First-principles data

Calculations on the (100) face of SrCu2AsSb in P4/nmm (6.6 Å thick film) with HSEsol yield a density of states within about 0.2 eV of the Fermi level of 0.330 states/eV per atom.
With DFT-r2SCAN, we obtain for the (001) face of Zr6NO2 in Pnnm (19.4 Å thick film) a density of states within about 0.2 eV of the Fermi level of 0.550 states/eV per atom.
Calculations on the neutral Ag vacancy (V_{Ag}) in Sc4Ir3Ag in P4/mmm (32 atoms per supercell) with DFT-r2SCAN yield a mean outward shift of the defect site's first shell of neighbours of -0.015 Å and a largest shift of a host atom of 0.039 Å.
Calculations on a Zr atom occupying a Ta lattice site (Zr_{Ta}) (next to 4 Mo and 10 Ta) in Ta5Mo2 in R-3m (with 20% zirconium) with r2SCAN+SOC yield a density of states within about 0.4 eV of the Fermi level of 0.959 states/eV per atom.
With r2SCAN+D3(BJ), we obtain for the neutral Br vacancy (V_{Br}) (site 2 of 2) in K2SrSnBr6 in R3 (30-atom cell, chemical potentials of the pure elements) (remark: doubtful: it includes the strain energy of another functional's geometry) a formation energy of 3.7 eV.
With PET-MAD-S 1.6+D3(BJ) (machine-learned potential), we obtain for BaSrPt2Te2 in Imm2 a formation energy of -1.3 eV per atom.
With DFT-r2SCAN, we obtain for the (100) surface of Ti3Zn2Ga in Cmmm (5.9 Å film) a mean distance to the nearest neighbour of 2.718 Å, a distance between the film's outermost nuclei of 4.053 Å and a shortest distance between two atoms of 2.706 Å.
Calculations on the neutral Cd vacancy (V_{Cd}) in Cm3CdO4 in R-3m (32 atoms per supercell) with DFT-PBEsol yield a mean outward shift of the defect site's first shell of neighbours of 0.039 Å and a largest shift of a host atom of 0.226 Å.
Calculations on an As atom occupying a Ge lattice site (As_{Ge}) in ZrNiGe in P4/nmm (substitution level 1/8) with DFT-r2SCAN yield a substitution energy of -0.6 eV.
Calculations on a Mn atom occupying a Ti lattice site (Mn_{Ti}) in gamma-CuTi-type TiAg (substitution level 1/16) with DFT-r2SCAN yield a density of states within about 0.4 eV of the Fermi level of 0.535 states/eV per atom, a spin polarisation near the Fermi level of 12.72 %, a net spin moment of the cell of 4.173 μB and a largest spin moment on one atom of 3.906 μB.
Calculations on the (100) surface of SrRh2Zn2 in I4/mmm (6.4 Å film) with DFT-PBEsol yield a surface energy of 1.3 J/m².
With mBEEF, we obtain for Y substituting for Sr (17-fold site) in Sr3Mg3In8 in Immm (16.7% Y) a density of states within about 0.4 eV of the Fermi level of 0.360 states/eV per atom.